Computed values

[r2SCAN meta-GGA] TiC (space group Fm-3m), Li diffusing by the vacancy mechanism, occupying the Ti lattice site, associated with a missing Ti atom (remark: not checked against measurements): impurity–vacancy binding energy (positive if attractive) = 1.83 eV
[RPBE on r2SCAN geometries] ScAl (space group Pm-3m), Li diffusing by the vacancy mechanism, occupying the Al lattice site, associated with a missing Al atom (remark: not checked against measurements): impurity–vacancy binding energy (positive if attractive) = -0.06 eV
[RPBE on r2SCAN geometries] NbSi2 (space group P6222), Pt diffusing by the vacancy mechanism, occupying the Si lattice site, associated with a missing Si atom (remark: not checked against measurements): impurity–vacancy binding energy (positive if attractive) = 0.36 eV
[RPBE on r2SCAN geometries] Ti2AlN (space group P63/mmc), Ta diffusing by the vacancy mechanism, occupying the Al lattice site, associated with a missing Al atom (remark: not checked against measurements): impurity–vacancy binding energy (positive if attractive) = 0.02 eV
[r2SCAN meta-GGA] V2AlC (space group P63/mmc), Ge migration by the vacancy mechanism, on Al's site, paired with a vacancy of Al (remark: not checked against measurements): impurity–vacancy binding energy (positive if attractive) = 0.29 eV
[r2SCAN meta-GGA] RhAl (space group Pm-3m), Ni diffusing by the vacancy mechanism, occupying the Rh lattice site, associated with a missing Rh atom (remark: not checked against measurements): impurity–vacancy binding energy (positive if attractive) = 0.13 eV
[PBEsol on r2SCAN geometries] Mo3Si (space group Pm-3n), K diffusing by the vacancy mechanism, occupying the Mo lattice site, associated with a missing Mo atom (remark: not checked against measurements): impurity–vacancy binding energy (positive if attractive) = 2.13 eV
[optB86b-vdW on r2SCAN geometries] ZrC (space group Fm-3m), Ta diffusing by the vacancy mechanism, occupying the Zr lattice site, associated with a missing Zr atom (remark: not checked against measurements): impurity–vacancy binding energy (positive if attractive) = 0.16 eV
[PBEsol on r2SCAN geometries] Ti2AlC (space group P63/mmc), W diffusing by the vacancy mechanism, from substitutional W on the Al sublattice plus an Al vacancy, the most stable pair having W on an Ti site (remark: not checked against measurements; the host rearranges differently round the pair and the lone vacancy): impurity–vacancy binding energy (positive if attractive) = 0.63 eV
[optB86b-vdW on r2SCAN geometries] PtAl2 (space group Fm-3m), vanadium diffusing by the vacancy mechanism, occupying the Al lattice site, associated with a missing Al atom (remark: not checked against measurements): impurity–vacancy binding energy (positive if attractive) = 0.03 eV
[PBEsol on r2SCAN geometries] RuTi (space group Pm-3m), Si diffusing by the vacancy mechanism, occupying the Ru lattice site, associated with a missing Ru atom (remark: not checked against measurements; a structure wasn't relaxed in its final electronic state): impurity–vacancy binding energy (positive if attractive) = 0.20 eV
[PBEsol on r2SCAN geometries] MoN (space group Pnma), Li diffusing by the vacancy mechanism, Mo-site substitution plus Mo vacancy, b < c < a cell convention (remark: not checked against measurements; the perfect host can distort, which makes this less sure; a structure wasn't relaxed in its final electronic state): impurity–vacancy binding energy (positive if attractive) = -0.13 eV
[r2SCAN meta-GGA] NbAl3 (space group I4/mmm), Sn diffusing by the vacancy mechanism, occupying the Al lattice site, associated with a missing Al atom (remark: not checked against measurements): impurity–vacancy binding energy (positive if attractive) = 0.43 eV
[optB86b-vdW on r2SCAN geometries] MoP (space group P-6m2), Li diffusing by the vacancy mechanism, occupying the Mo lattice site, associated with a missing Mo atom (remark: not checked against measurements; a structure wasn't relaxed in its final electronic state): impurity–vacancy binding energy (positive if attractive) = 0.11 eV
[optB86b-vdW on r2SCAN geometries] Ru2Al3 (space group I4/mmm), Cu diffusing by the vacancy mechanism, occupying the Ru lattice site, associated with a missing Ru atom (remark: not checked against measurements): impurity–vacancy binding energy (positive if attractive) = 0.33 eV
[optB86b-vdW on r2SCAN geometries] OsAl (space group Pm-3m), Cd diffusing by the vacancy mechanism, occupying the Al lattice site, associated with a missing Al atom (remark: not checked against measurements; in the lowest pair an atom of Os has filled the Al vacancy and left its own site empty): impurity–vacancy binding energy (positive if attractive) = 0.71 eV